DFT results

According to optB88-vdW, Pt5SSe8Te (P3m1) has an electronic DOS in a window of about ±0.4 eV centered on the Fermi energy of 0.290 states/eV per atom.
At the DFT (LDA) level, NbMoN (P3m1) shows an electronic DOS in a window of about ±0.4 eV centered on the Fermi energy of 0.626 states/eV per atom.